First-principles data

## V_O near the a-Al2O3/a-InGaZn4O7 interface, 0.4 Å into the amorphous Al2O3 from interface 2, total charge +1, reaction: H in the O vacancy → the vacancy + H on a nearby anion
HISS results
remark: one path at one site in one model; not checked against measurements
forward barrier: 1.41 eV
reverse barrier: 0.79 eV
reaction energy (final less initial state): 0.62 eV

## an O vacancy near the interface of SiO2 on Si(001), 0.0 Å into the Si from interface 1, total charge 0, reaction: Si-Si + H2O → Si-OH + H-Si
RPBE results
remark: one path at one site in one model; may include a change elsewhere in the stack; an end point may not be fully relaxed; not checked against measurements
forward barrier: 2.06 eV
reverse barrier: 2.08 eV
reaction energy (final less initial state): -0.02 eV

## V_O near the a-Al2O3/a-InGaZnO4 interface, 0.2 Å into the amorphous InGaZnO4 from interface 1, total charge +1, reaction: H in the O vacancy → the vacancy + H on a nearby anion
HSE06 results
remark: one path at one site in one model; not checked against measurements
forward barrier: 1.69 eV

## a Si dangling bond (backed by two Si and one Ge) near the interface of SiO2 on Si0.5Ge0.5(001) strained to Si, 0.8 Å into the Si0.5Ge0.5 from interface 2, total charge 0, reaction: Si• + H2O → Si-OH + H
LC-ωPBE results
remark: one path at one site in one model; the bonds that change differ from those named; the released atom ends up bonded, not free; an end point may not be fully relaxed; not checked against measurements
forward barrier: 1.11 eV
reverse barrier: 1.52 eV
reaction energy (final less initial state): -0.42 eV

## threefold-coordinated Si atom (C_3≡Si•) near the interface of SiO2 on polar 4H-SiC faces, 0.8 Å into the 4H-SiC from interface 1, the Si face, (0001), of 4H-SiC against SiO2, total charge 0, reaction: Si-H + NH3 → Si-NH2 + H2
r2SCAN+rVV10 results
remark: one path at one site in one model; the bonds that change differ from those named; a higher saddle may be missing; not checked against measurements
forward barrier: 1.82 eV
reverse barrier: 1.72 eV

## Si3≡Si• dangling bond near the HfSiO4/Si(001) interface, 0.6 Å into the Si from interface 1, the upper (001) face of Si against HfSiO4, total charge 0, reaction: Si-H → bare Si + H in a nearby bond
HSE06 results
remark: one path at one site in one model; this method missed its lab check
forward barrier: 2.54 eV
reverse barrier: 0.99 eV
reaction energy (final less initial state): 1.55 eV

## an O vacancy near the interface of HfO2/SiO2 on Si0.5Ge0.5(001) strained to Si, 0.3 Å into the Si0.5Ge0.5 from interface 1, the upper (001) face of Si0.5Ge0.5 against SiO2, total charge 0, reaction: Si-Si + H2 → Si-H + H-Si
r²SCAN results
remark: one path at one site in one model; not checked against measurements
forward barrier: 2.37 eV
reverse barrier: 1.50 eV
reaction energy (final less initial state): 0.87 eV

## V_O near the a-HfO2/a-SiO2 interface, 5.5 Å into the amorphous HfO2 from interface 1, total charge 0, reaction: the O vacancy + H2 → 2 H on its cations
HSE06 results
remark: one path at one site in one model; not checked against measurements
forward barrier: 0.10 eV
reverse barrier: 2.29 eV
reaction energy (final less initial state): -2.19 eV

## intact Zn–O bond close to the interface between amorphous SiO2 and the amorphous InGaZnO4 beneath it (model 2), 0.1 Å into the amorphous SiO2 from interface 1, total charge 0, reaction: Zn-O + HF → Zn-F + H-O
r2SCAN+rVV10 results
remark: one path at one site in one model; may include a change elsewhere in the stack; not checked against measurements
forward barrier: 0.45 eV
reverse barrier: 0.96 eV
reaction energy (final less initial state): -0.52 eV

## Ge3≡Ge• dangling bond near the GeO2/Ge(001) interface, 1.5 Å into the Ge from interface 2, total charge 0, reaction: Ge• + H2 → Ge-H + H
HISS results
remark: one path at one site in one model; the released atom ends up bonded, not free; more than one step, with one saddle converged; not checked against measurements
forward barrier: 1.50 eV

## a regular O atom near the interface of amorphous Al2O3 on amorphous In3GaZn2O8, 2.8 Å into the amorphous In3GaZn2O8 from interface 2, total charge +1, reaction: O-H → H on another O, sought towards the channel's middle
HSE06 results
remark: one path at one site in one model; not checked against measurements
forward barrier: 0.12 eV
reverse barrier: 0.19 eV
reaction energy (final less initial state): -0.06 eV

## V_O near the a-HfO2/a-InGaZn4O7 interface, 0.2 Å into the amorphous HfO2 from interface 1, total charge +1, reaction: H in the O vacancy → the vacancy + H on a nearby anion
HSE06 results
remark: one path at one site in one model; not checked against measurements
forward barrier: 2.22 eV